Simulation summary

According to PET-OMat-S (machine-learned potential), MgSmZn (P-62m) has a lowest zone-center optical phonon frequency (negative if imaginary) of 68.16 cm^-1.
According to optB88-vdW, CaInSiH (P3m1, No. 156) (cell parameters taken from CaInGeH) (remark: without LO-TO splitting) has a highest phonon wavenumber at q = 0 (without LO–TO splitting) of 1079 cm^-1.
According to SevenNet-0+D3(BJ) (machine-learned potential), BaMgB2O5 (C2, No. 5) (-1% (100) biaxial strain) (remark: without LO-TO splitting) has a highest phonon wavenumber at q = 0 (without LO–TO splitting) of 1326 cm^-1.
According to r²SCAN, NaPd3B (P6/mmm, No. 191) has a mean atomic volume of 14.7 Å3/atom.
According to MACE-MPA-0 (machine-learned potential), ordered Mg0.5Cd0.25Zn0.25O (R-3m, No. 166) has a formation energy of -2.03 eV atom⁻¹.
According to AM05, KAuI2 (P63/mmc) (remark: doubtful) has a mh* (harmonic average over directions) of 1.484 m_0.
According to r²SCAN, TaNbMoNi (F-43m, No. 216) has a room-temperature resistivity of 37.6 μΩ-cm.
According to GGA-PBEsol, Zr3AgAu5Al3 (Imm2, No. 44) has a formation energy of -0.54 eV atom⁻¹.